Simulation summary

r2SCAN+rVV10 gives Ba3SnTe4 (P4/mmm) a bulk modulus of 34 GPa.
DFT (r2SCAN) gives SrAu2In2 (I4/mmm) a mean Bader charge (Sr) of 1.47 e, a mean Bader charge (Au) of -1.09 e and a mean Bader charge (In) of 0.36 e.
DFT (r2SCAN) predicts that HfZrO (P21/c) has a plasma frequency of 2.96 eV, a rms Fermi velocity of 4.22 ×10⁵ m/s, a resistivity times mean free path of 24.7 ×10⁻¹⁶ Ω m², a lowest plasma frequency of 2.35 eV, a highest plasma frequency of 3.60 eV and a resistivity times mean free path along best axis of 17.1 ×10⁻¹⁶ Ω m².
r2SCAN+rVV10 gives Y6SnBi2Te3 (C2/m) a formation energy of -1.4 eV per atom.